DFT results

When cubic NbV2Ru (Fm-3m, cubic) is calculated with DFT-r2SCAN, the permittivity at 633 nm (ε1) is -5.9 and the permittivity at 633 nm (ε2) is 37. When orthorhombic La2In3Sn (Pmm2, orthorhombic) is calculated with DFT-r2SCAN, the permittivity at 633 nm (ε1) is -1.1 and the permittivity at 633 nm (ε2) is 15. We ran DFT-r2SCAN on MgPdCuGe (F-43m) and found that its permittivity at 633 nm (ε1) is 6.2 and its permittivity at 633 nm (ε2) is 12. We ran DFT-r2SCAN on BaRhGe2 (Cmcm) and found that its permittivity at 633 nm (ε1) is -3.0 and its permittivity at 633 nm (ε2) is 11. When tetragonal YZr2Rh3 (P4/mmm, tetragonal) is calculated with DFT-r2SCAN, the permittivity at 633 nm (ε1) is -0.73 and the permittivity at 633 nm (ε2) is 13. When cubic SrPt4Si12 (Im-3, cubic) is calculated with DFT-r2SCAN, the permittivity at 633 nm (ε1) is -3.2 and the permittivity at 633 nm (ε2) is 10. When orthorhombic BaCuP (Cmcm, orthorhombic) is calculated with r2SCAN+rVV10, the permittivity at 633 nm (ε1) is 5.3 and the permittivity at 633 nm (ε2) is 7.5. When tetragonal MgZr8 (I4/mmm, tetragonal) is calculated with DFT-r2SCAN, the permittivity at 633 nm (ε1) is -4.8 and the permittivity at 633 nm (ε2) is 20. When trigonal Ag2GaAl2 (P-3m1, trigonal) is calculated with DFT-r2SCAN, the permittivity at 633 nm (ε1) is -38 and the permittivity at 633 nm (ε2) is 25. When tetragonal HoAu2 (I4/mmm, tetragonal) is calculated with DFT-r2SCAN, the permittivity at 633 nm (ε1) is 2.5 and the permittivity at 633 nm (ε2) is 24. When ZrPdCuGa (F-43m) is calculated with DFT-r2SCAN, the permittivity at 633 nm (ε1) is 1.4 and the permittivity at 633 nm (ε2) is 17. We ran r2SCAN+rVV10 on BiSn5Te4 (I4/mmm) and found that its permittivity at 633 nm (ε1) is -28 and its permittivity at 633 nm (ε2) is 34. We ran DFT-r2SCAN on SrRuCuGe2 (I-4m2) and found that its permittivity at 633 nm (ε1) is -0.17 and its permittivity at 633 nm (ε2) is 15. We ran DFT-r2SCAN on RhCu2 (P-3m1) and found that its permittivity at 633 nm (ε1) is -15 and its permittivity at 633 nm (ε2) is 19. We ran DFT-r2SCAN on TaNbInC (P-3m1) and found that its permittivity at 633 nm (ε1) is 9.0 and its permittivity at 633 nm (ε2) is 16. When tetragonal CeRuSi (P4/nmm, tetragonal) is calculated with DFT-r2SCAN, the permittivity at 633 nm (ε1) is 4.8 and the permittivity at 633 nm (ε2) is 17. We ran DFT-r2SCAN on orthorhombic La2Ni2Ga3Sn (Cmmm, orthorhombic) and found that its permittivity at 633 nm (ε1) is -0.95 and its permittivity at 633 nm (ε2) is 14. When La2Ir2Sn (C2/c) is calculated with DFT-r2SCAN, the permittivity at 633 nm (ε1) is 4.8 and the permittivity at 633 nm (ε2) is 19. When BaCa2MgRh (P4/mmm) is calculated with DFT-r2SCAN, the permittivity at 633 nm (ε1) is -2.3 and the permittivity at 633 nm (ε2) is 12. When trigonal Ti4Ga2CO (P-3m1, trigonal) is calculated with DFT-r2SCAN, the permittivity at 633 nm (ε1) is -1.6 and the permittivity at 633 nm (ε2) is 22. We ran DFT-r2SCAN on rhombohedral SrAgZn2 (R3m, rhombohedral) and found that its permittivity at 633 nm (ε1) is -7.9 and its permittivity at 633 nm (ε2) is 7.6. When Ca2AuP (Amm2) is calculated with DFT-r2SCAN, the permittivity at 633 nm (ε1) is 14 and the permittivity at 633 nm (ε2) is 8.2. When monoclinic Ba3Cu2Ge4 (C2/m, monoclinic) is calculated with DFT-r2SCAN, the permittivity at 633 nm (ε1) is 3.0 and the permittivity at 633 nm (ε2) is 9.8. When Sc2HfTiN4 (P2/m) is calculated with DFT-r2SCAN, the permittivity at 633 nm (ε1) is -2.8 and the permittivity at 633 nm (ε2) is 2.3. When Co3Ni (R-3m) is calculated with DFT-r2SCAN, the permittivity at 633 nm (ε1) is -12 and the permittivity at 633 nm (ε2) is 21. We ran DFT-r2SCAN on rhombohedral Li8CdGa2 (R-3m, rhombohedral) and found that its permittivity at 633 nm (ε1) is -13 and its permittivity at 633 nm (ε2) is 4.0. When rhombohedral La3Pt4 (R-3, rhombohedral) is calculated with DFT-r2SCAN, the permittivity at 633 nm (ε1) is 3.3 and the permittivity at 633 nm (ε2) is 22. When tetragonal LaMgAgSn2 (I-4m2, tetragonal) is calculated with DFT-r2SCAN, the permittivity at 633 nm (ε1) is 5.1 and the permittivity at 633 nm (ε2) is 19. We ran DFT-r2SCAN on tetragonal Ru2PtGa4 (I4/mmm, tetragonal) and found that its permittivity at 633 nm (ε1) is -2.8 and its permittivity at 633 nm (ε2) is 14. When In5Al (Cm) is calculated with DFT-r2SCAN, the permittivity at 633 nm (ε1) is -40 and the permittivity at 633 nm (ε2) is 21. We ran DFT-r2SCAN on monoclinic Ta3Nb7 (C2/m, monoclinic) and found that its permittivity at 633 nm (ε1) is -2.0 and its permittivity at 633 nm (ε2) is 13. When orthorhombic LaIr2B2 (Fddd, orthorhombic) is calculated with DFT-r2SCAN, the permittivity at 633 nm (ε1) is 9.9 and the permittivity at 633 nm (ε2) is 9.1.